adsorbed Sn atom (Sn_ad) on free-standing monolayer 1T-PtSe2
functional: HSE06 hybrid DFT
remark: such sites, shapes and spins missed their lab check
height of tin above the surface atomic plane of the 2D layer (charge state +1): 1.55 Å
QB(Sn) at q = +1: 0.98 e
net spin polarization N_↑ − N_↓ in the 0 charge state: 0.0 μB
shortest Sn–Pt interatomic distance at charge 0: 2.68 Å
height of tin above the surface atomic plane of the 2D layer (charge state 0): 1.36 Å
QB(Sn) at q = 0: 0.89 e